The cadmium-zinc pair (Cd_Ga–Zn_Ga) in gallium phosphide (GaP) (charge -1, spin 1/2, about Cs symmetry, nucleus: P with 3 Ga at 2.34 to 2.36 Å and 1 Zn at 2.39 Å, 3.69 Å from the atom with the most spin) was studied in DD-PBE0 on HSE06 geometries (remark: the isotropic part lacks core polarization), where its A_iso(³¹P) equals 74.2 MHz and its anisotropic part of the ³¹P hyperfine tensor, (A∥ − a_iso)/2 equals 43.0 MHz.
Within r2SCAN+rVV10, the band of the wag of SiH2 bonded to two O (mixed with the Si-O stretch of OH bonded to Si; one mode per cell) at the reacting site after the step O-SiH3* + H2O → O-SiH2(OH)* + H2 (earlier: SiH3(NiPr2) binds at O-H and loses NiPr2 as HNiPr2) on amorphous InGaZnO4 with 6.9 OH/nm² (lateral cell size 1.2 nm²) (remark: one small patch, and a learned potential made the glass; the product may have lower forms) is found to have a participation of the named motion in the band of 66 %.